{"formula": "zinc-blende InP", "sg": "F-43m", "case": "interstitial Na, charge +1, no free-carrier scattering, 1e20 defects/cm³", "xc": "r²SCAN + T-matrix and Boltzmann transport", "remark": "this method missed its lab check on dopants that give free carriers; the defect's scattering is probably a little low", "mean phonon-defect scattering rate from the force-constant change alone (0.5 THz) [ns⁻¹]": 0.017, "mean phonon-defect scattering rate from the force-constant change alone (1 THz) [ns⁻¹]": 0.53, "mean phonon-defect scattering rate from the force-constant change alone (1.5 THz) [ns⁻¹]": 6.7, "mean phonon-defect scattering rate from the force-constant change alone (2 THz) [ns⁻¹]": 45, "mean phonon-defect scattering rate from the force-constant change alone (3 THz) [ns⁻¹]": 97}
{"formula": "bare (100)-oriented germanium surface with asymmetric dimers in a primitive (2×2) pattern", "case": "Cl atom (bonded to Al; one of 2 alike) of intact adsorbed AlCl3, θ = 0.78 nm⁻²", "xc": "PBEsol ΔSCF on r²SCAN+rVV10 geometries", "remark": "its lab check passed, but had no case like this", "core-level Cl 2p3/2 binding energy (from the vacuum level of the adsorbate-free surface, calibrated to one measured line) [eV]": 203.58}
{"formula": "W_Ga-F complex near the a-HfO2/a-InGaZnO4 interface", "case": "distance from interface 1 into the amorphous InGaZnO4: 1.4 Å", "xc": "TASK", "remark": "one site in one model; one charge is only metastable; the glass itself may hold the carrier; includes a wider rearrangement of the stack; not checked against measurements", "transition level above valence band of amorphous InGaZnO4 (+2/+1) [eV]": 2.66}
{"formula": "transition state of the gas-phase protolysis Mo(N(CH3)2)4 + (CH3)3CNH2 → Mo((CH3)3CNH)(N(CH3)2)3 + HN(CH3)2", "case": "on the singlet surface", "xc": "ωB97X-D3(BJ)", "Mo-N distance (breaking bond) [Å]": 2.19, "Mo-N Mayer bond order (breaking bond)": 0.53, "H-N distance (breaking bond) [Å]": 1.45, "H-N Mayer bond order (breaking bond)": 0.33, "Mo-N distance (forming bond) [Å]": 2.33, "Mo-N Mayer bond order (forming bond)": 0.48}
{"formula": "Ru(0001) (clean)", "case": "band of the antisymmetric C-H stretch of CH3 bonded to C (4 modes per cell) at the reacting site after the step ZnEt* → Zn* + Et* (earlier: ZnEt2 dissociates at its bond to Et), slab model with a cell area of 1.0 nm²", "xc": "r²SCAN+rVV10", "remark": "the product may have lower forms", "mean length of the stretching bonds [Å]": 1.093, "Cartesian force constant between the bond's two atoms (along the bond) [eV/Å²]": 29.8}
{"formula": "silicon", "sg": "P6_3/mmc, hexagonal", "case": "hexagonal-diamond structure, in tension along [0001], other stresses relaxed", "xc": "PBEsol", "true tensile stress (at 15% tensile strain) [GPa]": 19.8, "true tensile stress (at 17.5% tensile strain) [GPa]": 20.4, "true tensile stress (at 20% tensile strain) [GPa]": 20.4, "true tensile stress (at 22.5% tensile strain) [GPa]": 19.8}
{"formula": "tungsten disulfide", "case": "recoiling W atom, 2H polytype, 6-fold S-coordinated, 150-atom supercell at 0 K, r2SCAN+rVV10 lattice constants, recoil along [-1 0.5 0.5 0.29], 24° from the nearest bond direction, impact parameter 1.0 Å to the S atom 2.2 Å ahead, single trajectory at a 20.6 eV recoil", "xc": "r2SCAN", "remark": "not checked against measurements", "energy stored in the relaxed damage [eV]": 9.57}
{"formula": "a-InGaZnO (In:Ga:Zn = 2:1:2)", "case": "Ga atom (bonded to 5 O; to 4 O without the defect; 3.50 Å from the defect) at an O vacancy (charge 0; the missing O was bonded to 1 In, 1 Ga and 1 Zn; nearest metals Ga at 1.6 Å, In at 1.6 Å, Zn at 2.0 Å, In at 3.3 Å and Zn at 3.4 Å)", "xc": "LAK on r²SCAN geometries", "remark": "such values missed their lab check; a learned potential made the glass", "quadrupole coupling C_Q of ⁷¹Ga [MHz]": -10.2}